## HfF4 (100) surface, top Hf atom (originally bonded to 6 F) carrying 1 Br (the surface has 1 F fewer), 1.52 nm² slab cell
r2SCAN+rVV10 results
atoms-in-molecules (AIM) Bader charge of Hf: 2.79 e
outward shift of the Hf atom: 0.01 Å
bond length from the Hf atom to its nearest bonded surface atom: 2.00 Å
residual coordination number of the Hf atom to the surface: 5

## m-HfO2(-111) chlorinated to 9.2 Cl per nm², top Hf atom (originally bonded to 4 O and 3 Cl) carrying 2 py (py = pyridine), 1.31 nm² slab cell
r2SCAN+rVV10 results
remark: a state may be metastable; crowded by its periodic images; includes the strain of a crowded layer
atoms-in-molecules (AIM) Bader charge of Hf: 2.54 e
summed ligand Bader charge: 0.21 e
outward shift of the Hf atom: 4.16 Å
bond length from the Hf atom to its nearest bonded surface atom: 2.53 Å
residual coordination number of the Hf atom to the surface: 1

## amorphous HfF4, top Hf atom (originally bonded to 6 F) carrying 2 Br (the surface has 2 F fewer), 1.39 nm² cell
r2SCAN+rVV10 results
remark: one site of one small amorphous model
atoms-in-molecules (AIM) Bader charge of Hf: 2.64 e
summed ligand Bader charge: -1.09 e
outward shift of the Hf atom: 0.03 Å
bond length from the Hf atom to its nearest bonded surface atom: 2.06 Å
residual coordination number of the Hf atom to the surface: 4

## pristine monoclinic HfO2(-111), top Hf atom (originally bonded to 6 O) carrying 2 HCOO (the surface has 2 H on its O atoms), 1.31 nm² slab cell
r2SCAN+rVV10 results
remark: a state may be metastable
atoms-in-molecules (AIM) Bader charge of Hf: 2.75 e
summed ligand Bader charge: -1.52 e
outward shift of the Hf atom: 0.00 Å
bond length from the Hf atom to its nearest bonded surface atom: 2.07 Å
residual coordination number of the Hf atom to the surface: 5